First-principles data

Cs$_2$Zn(SO$_4$)$_2$·6H$_2$O [P2$_1$/c] | r²SCAN | elastic tensor component C$_{11}$ 41.4 GPa | elastic tensor component C$_{12}$ 20.1 GPa | elastic tensor component C$_{13}$ 24.4 GPa | elastic tensor component C$_{22}$ 47.1 GPa | elastic tensor component C$_{23}$ 15.3 GPa | elastic tensor component C$_{33}$ 41.9 GPa
YPt$_4$ [Imma] | r²SCAN | elastic tensor component C$_{44}$ 29.3 GPa | elastic tensor component C$_{55}$ 57.6 GPa | elastic tensor component C$_{66}$ 70.4 GPa
Ti$_2$W$_2$C$_3$ [C2/m] | r²SCAN | elastic tensor component C$_{46}$ -5.3 GPa
SrB$_2$Se$_6$ [Cmc2$_1$] | r²SCAN+rVV10 | elastic tensor component C$_{11}$ 41.5 GPa | elastic tensor component C$_{12}$ 34.5 GPa | elastic tensor component C$_{13}$ 16.8 GPa | elastic tensor component C$_{22}$ 57.0 GPa | elastic tensor component C$_{23}$ 15.5 GPa | elastic tensor component C$_{33}$ 32.9 GPa